At the r2SCAN+rVV10 level, the etch step (*N)2(*NH)SiF + HF(g) → (*N)2SiF2···*NH2 (HF adding across the Si-N back bond (to *NH), with a neighbouring group of the surface as the proton's relay) on (0001) surface of β-Si$_3$N$_4$ terminated by OH (6.0 nm⁻²) and NH (6.0 nm⁻²) (1.50 nm² cell) (remark: the surface is metastable, as it has a lower form; charges from the smooth valence density) shows a net charge of the gas-derived atoms from Bader analysis of the adsorbed product state of -0.18 e.

According to LAK on r2SCAN geometries, a Ga atom (bonded to 4 O; to 5 O without the defect; 2.45 Å from the defect) at an O vacancy holding one H (charge +1; as H on metal; the missing O was bonded to 2 Ga and 1 Zn; nearest metals Zn at 2.2 Å, Ga at 2.2 Å, Ga at 2.4 Å, Zn at 2.8 Å and Ga at 3.2 Å) in amorphous InGaZnO$_4$ (a-InGaZnO$_4$) (remark: such values missed their lab check; a learned potential made the glass) has a ⁷¹Ga C_Q of 9.0 MHz.